[r²SCAN+rVV10] ZnTe (space group P6422): powder SHG coefficient = 0.00 pm/V, maximum SHG coefficient d for parallel pump and harmonic polarizations = 0.00 pm/V
[r2SCAN meta-GGA] Ag2ZnSiTe4 (space group I-4): powder SHG coefficient = 95.1 pm/V, maximum SHG coefficient d for parallel pump and harmonic polarizations = 130 pm/V, Miller's ratio = 0.168 pm/V
[r2SCAN meta-GGA] Bi4MgO8 (space group P1): powder SHG coefficient = 20.6 pm/V, maximum SHG coefficient d for parallel pump and harmonic polarizations = 34.8 pm/V, Miller's ratio = 0.173 pm/V
[r2SCAN meta-GGA] 27H-SiC: powder SHG coefficient = 6.02 pm/V, maximum SHG coefficient d for parallel pump and harmonic polarizations = 10.1 pm/V, Miller's ratio = 0.034 pm/V
[r2SCAN meta-GGA] Be2SnSiP4 (space group I-4): powder SHG coefficient = 23.6 pm/V, maximum SHG coefficient d for parallel pump and harmonic polarizations = 32.3 pm/V, Miller's ratio = 0.041 pm/V
[r2SCAN meta-GGA] BaAgIrF6 (space group P312): powder SHG coefficient = 0.18 pm/V, maximum SHG coefficient d for parallel pump and harmonic polarizations = 0.27 pm/V, Miller's ratio = 0.055 pm/V
[r2SCAN meta-GGA] CsNO2 (space group P3121): powder SHG coefficient = 0.14 pm/V, maximum SHG coefficient d for parallel pump and harmonic polarizations = 0.21 pm/V, Miller's ratio = 0.049 pm/V
[r2SCAN meta-GGA] Cu2WSe4 (space group P-42m): powder SHG coefficient = 12.3 pm/V, maximum SHG coefficient d for parallel pump and harmonic polarizations = 16.8 pm/V, Miller's ratio = 0.069 pm/V
[r2SCAN meta-GGA] ordered Cd0.2Zn0.8Se (space group R3m): powder SHG coefficient = 21.5 pm/V, maximum SHG coefficient d for parallel pump and harmonic polarizations = 33.7 pm/V, Miller's ratio = 0.130 pm/V
[r2SCAN meta-GGA] SrSi6N8 (space group Imm2): powder SHG coefficient = 1.75 pm/V, maximum SHG coefficient d for parallel pump and harmonic polarizations = 4.23 pm/V, Miller's ratio = 0.049 pm/V
[r2SCAN meta-GGA] ordered Ba0.5Sr0.5TiN2 (space group P4mm): powder SHG coefficient = 14.0 pm/V, maximum SHG coefficient d for parallel pump and harmonic polarizations = 25.6 pm/V, Miller's ratio = 0.052 pm/V
[r2SCAN meta-GGA] ordered Mg0.5Hg0.5Te (space group I-42d): powder SHG coefficient = 72.5 pm/V, maximum SHG coefficient d for parallel pump and harmonic polarizations = 99.0 pm/V, Miller's ratio = 0.249 pm/V
[r2SCAN meta-GGA] SbO(AsO4) (space group P212121): powder SHG coefficient = 0.36 pm/V, maximum SHG coefficient d for parallel pump and harmonic polarizations = 0.49 pm/V, Miller's ratio = 0.037 pm/V
[r2SCAN meta-GGA] WO3 (space group P63cm): powder SHG coefficient = 12.6 pm/V, maximum SHG coefficient d for parallel pump and harmonic polarizations = 28.0 pm/V, Miller's ratio = 0.242 pm/V
[r2SCAN meta-GGA] BeS (space group P63mc): powder SHG coefficient = 1.69 pm/V, maximum SHG coefficient d for parallel pump and harmonic polarizations = 3.24 pm/V, Miller's ratio = 0.027 pm/V
[r2SCAN meta-GGA] Ba4LaTiNb3O15 (space group P3m1): powder SHG coefficient = 0.55 pm/V, maximum SHG coefficient d for parallel pump and harmonic polarizations = 0.70 pm/V, Miller's ratio = 0.009 pm/V
[r2SCAN meta-GGA] ordered BeGeAs0.5P1.5 (space group C2): powder SHG coefficient = 29.3 pm/V, maximum SHG coefficient d for parallel pump and harmonic polarizations = 44.2 pm/V, Miller's ratio = 0.041 pm/V
[r2SCAN meta-GGA] β-LiGaO2: powder SHG coefficient = 0.44 pm/V, maximum SHG coefficient d for parallel pump and harmonic polarizations = 1.02 pm/V, Miller's ratio = 0.047 pm/V
[r2SCAN meta-GGA] BaSrZrO4 (space group I4mm): powder SHG coefficient = 0.51 pm/V, maximum SHG coefficient d for parallel pump and harmonic polarizations = 1.15 pm/V, Miller's ratio = 0.018 pm/V
[r2SCAN meta-GGA] ordered CuAlSe1.5S0.5 (space group C2): powder SHG coefficient = 2.92 pm/V, maximum SHG coefficient d for parallel pump and harmonic polarizations = 4.93 pm/V, Miller's ratio = 0.016 pm/V
[r2SCAN meta-GGA] stannite-type CuZn2GaS4: powder SHG coefficient = 6.82 pm/V, maximum SHG coefficient d for parallel pump and harmonic polarizations = 9.32 pm/V, Miller's ratio = 0.046 pm/V
[r2SCAN meta-GGA] SeO2 (space group P212121): powder SHG coefficient = 4.44 pm/V, maximum SHG coefficient d for parallel pump and harmonic polarizations = 6.07 pm/V, Miller's ratio = 0.160 pm/V
[r2SCAN meta-GGA] α-cristobalite GaPO4: powder SHG coefficient = 0.58 pm/V, maximum SHG coefficient d for parallel pump and harmonic polarizations = 0.79 pm/V, Miller's ratio = 0.187 pm/V
[r2SCAN meta-GGA] ordered Mg0.5Hg0.5S (space group Pmc21): powder SHG coefficient = 10.3 pm/V, maximum SHG coefficient d for parallel pump and harmonic polarizations = 18.9 pm/V, Miller's ratio = 0.114 pm/V
[r2SCAN meta-GGA] Ca2ZnAs2 (space group Cmc21): powder SHG coefficient = 13.4 pm/V, maximum SHG coefficient d for parallel pump and harmonic polarizations = 29.9 pm/V, Miller's ratio = 0.024 pm/V
[r2SCAN meta-GGA] Ga3SiCN3 (space group Pm): powder SHG coefficient = 4.32 pm/V, maximum SHG coefficient d for parallel pump and harmonic polarizations = 6.50 pm/V, Miller's ratio = 0.044 pm/V
[r2SCAN meta-GGA] ordered AlSb0.5P0.5 (space group P-4m2): powder SHG coefficient = 25.4 pm/V, maximum SHG coefficient d for parallel pump and harmonic polarizations = 34.7 pm/V, Miller's ratio = 0.051 pm/V
[r2SCAN meta-GGA] Al2GeO4 (space group Ama2): powder SHG coefficient = 1.35 pm/V, maximum SHG coefficient d for parallel pump and harmonic polarizations = 2.55 pm/V, Miller's ratio = 0.143 pm/V
[r2SCAN meta-GGA] CaLaGaO4 (space group Pnma): powder SHG coefficient = 0.00 pm/V, maximum SHG coefficient d for parallel pump and harmonic polarizations = 0.00 pm/V
[r2SCAN meta-GGA] Cd4Al6MoO16 (space group I-43m): powder SHG coefficient = 0.55 pm/V, maximum SHG coefficient d for parallel pump and harmonic polarizations = 0.75 pm/V, refr. index = 1.725, Miller's ratio = 0.071 pm/V
[r2SCAN meta-GGA] Zn3P2S8 (space group P-4n2): powder SHG coefficient = 13.8 pm/V, maximum SHG coefficient d for parallel pump and harmonic polarizations = 18.8 pm/V, Miller's ratio = 0.184 pm/V
[r2SCAN meta-GGA] Sr2MgWN4 (space group Pmmn): powder SHG coefficient = 0.00 pm/V, maximum SHG coefficient d for parallel pump and harmonic polarizations = 0.00 pm/V